Computed values

Compound  Space group  Case  Theory  Result
Mn3CoGe4  R3  -  DFT-r2SCAN  atomic volume 13.5 Å³/atom
Ti6Cr6Ge5Sb  P-62m  -  DFT-r2SCAN  largest local moment 2.54 Bohr magnetons; μ_0M 0.45 T; magnitude of the spin polarisation of the Fermi-level density of states 14 %; energy change from FM to the most stable non-FM ordering 137 meV per magnetic atom
Sc3SiB4  P-6m2  (10-12) surface plane  DFT-r2SCAN  surface energy 1.92 J/m²
InGeSe  R-3m  -  r2SCAN+rVV10  magnetization M 0.00 μB per atom